Computed values

Calculations on a neutral Te-on-Sn antisite (site 1 of 2) in orthorhombic PbSn3Te4 (lead tin telluride) (Cmmm, #65) (supercell size: 32 atoms, reference: pure elements) with SOGGA (remark: doubtful: it includes the strain energy of another functional's geometry) yield a formation energy of 1.54 eV. With DFT-HSE06, we obtain for the (10-10) facet of trigonal intermetallic LaScPd2Ga2 (P-3m1, #164) (t_film = 7.7 Å) a work function of 3.66 eV. With DFT-PBEsol, we obtain for the (101) facet of tetragonal intermetallic Ti3CoPd2 (P4/mmm, #123) (t_film = 10.8 Å) a work function of 3.87 eV. Calculations on the (11-20) surface of Sr2RhZn (R3m) (6.5 Å film) with DFT-r2SCAN (remark: doubtful) yield a density of states within about 0.2 eV of the Fermi level of 0.595 states/eV per atom.